Simulation summary

When an N atom (bonded to 2 C and Hf) of intact adsorbed HfCp(NMe2)3 on bare Cu2O(111) (coverage 0.81 per nm²) is calculated with PBEsol ΔSCF on r2SCAN+rVV10 geometries (remark: its lab check passed, but had no case like this; another termination may be more stable; the surface is metastable, as it has a lower form; partly dissociated, with a bond stretched by over 18%), the EB(N 1s) (adsorbate-free surface E_vac = 0, calibrated to one experimental line) is 403.14 eV. When an N atom (bonded to 2 C and Ti, and to Ge of the surface; one of 2 alike) of intact adsorbed Ti(NMe2)4 on bare Ge(100), with buckled dimers (p(2×2)) (coverage 0.78 per nm²) is calculated with r2SCAN ΔSCF on r2SCAN+rVV10 geometries (remark: its lab check passed, but had no case like this), the EB(N 1s) (adsorbate-free surface E_vac = 0, calibrated to one experimental line) is 403.64 eV.